compound	symmetry	method	net transport spin polarization along the majority-spin direction [%]	rms electron velocity at the Fermi level [10⁵ m/s]	ħω_p (minimum over directions) [eV]	resistivity–mean free path product [10⁻¹⁶ Ω m²]	ρλ along the best axis [10⁻¹⁶ Ω m²]	ρ<sub>0λ</sub> along the worst transport axis [10⁻¹⁶ Ω m²]
tetragonal Cd-Tl compound CdTl	P4/nmm, #129	r²SCAN+rVV10	0.00	11.60	6.80	10.4	9.4	13.0
Sn5SbTe4	R-3m	r²SCAN+rVV10	0.00	7.21	3.62	29.7	29.4	30.3